{"formula": "CdI2-type NiTe2", "case": "(0001) in-plane biaxial strain of +2%, no out-of-plane cell relaxation", "xc": "PBE+D3(BJ)", "DOS within ~0.2 eV of EF [states/eV per atom]": 0.535, "mean carrier speed at the Fermi energy [10⁵ m/s]": 5.850, "strain energy [meV atom⁻¹]": 9.841, "average of the two in-plane principal stresses (tension taken as positive) [GPa]": 3.367}